Calculated properties

According to a fit to the RPA's screening (on r2SCAN's bands), the magnesium scandium oxide MgSc₂O₄ [Pnma, #62] has a screening wave vector of 1.41 Å⁻¹.
According to a fit to the RPA's screening (on r2SCAN's bands), CuCdAlTe3 [Cm] has a screening wave vector of 1.15 Å⁻¹.
According to a fit to the RPA's screening (on r2SCAN's bands), NaCa₄B₃N₆ [Im-3m, #229] has a screening wave vector of 1.35 Å⁻¹.